Calculated properties

WGe in P4/nmm by HSE06 => DOS within ~0.2 eV of EF 0.147 states/eV per atom
15R-ZnS in R3m, under uniaxial strain of -1.5% in the [1-100] direction by LDA => total energy per atom referenced to zero strain 1.270 meV atom⁻¹, stress along the uniaxial loading direction (positive for tension) -1.416 GPa
Li7TaO6 in R3, +2.4% isotropic strain within the (0001) plane by r²SCAN (remark: without LO-TO splitting) => highest Γ-point phonon frequency 739 cm⁻¹
In3Ga3S3TeSe2 in P31m by HSE06+D3(BJ) => formation energy from the elements -0.58 eV per atom
CsRbLi2Br3Cl in Amm2 by PBEsol => average volume per atom 30.9 Å³/atom
Nb6CN2 in P312 by LDA => formation energy from the elements -1.12 eV per atom
VSn2S6 in R-3, in the unit cell of ZrSn2S6 by r²SCAN+rVV10 => DOS within ~0.2 eV of EF 0.383 states/eV per atom
eta-Hf3N2, at a pressure of 4.5 GPa by PBEsol (remark: without LO-TO splitting) => highest Γ-point phonon frequency 523 cm⁻¹